Calculations on Hf₃Rh₂IrGa₃ (P6̄2m, No. 189) with DFT-r2SCAN yield an electrons per atom (filled shells, Hf 5d) of 2.9, a band centre from the Fermi level (filled shells, Hf 5d) of -2.70 eV, an electrons per atom (filled shells, Rh 4d) of 8.2, a band centre from the Fermi level (filled shells, Rh 4d) of -3.06 eV, an electrons per atom (filled shells, Ir 5d) of 7.9 and a band centre from the Fermi level (filled shells, Ir 5d) of -3.18 eV.

Calculations on GdSbTe₃ (R3m, No. 160) with r2SCAN+rVV10 yield a quadrupole coupling size (Sb) of 16.9 MHz and a highest NQR line (Sb) of 5.06 MHz.

Calculations on LiY₄S₅ (I4/m, No. 87) with DFT-r2SCAN yield a states at the Fermi level of 0.29 per eV per atom.

Calculations on Sr₂OSe (P2₁/c, No. 14) with r2SCAN+rVV10 shifted to the HSE06 gap yield a refractive index at 589 nm (along a) of 2.11, a refractive index at 589 nm (perpendicular to the ab plane) of 2.12 and a refractive index at 589 nm (along b) of 2.12.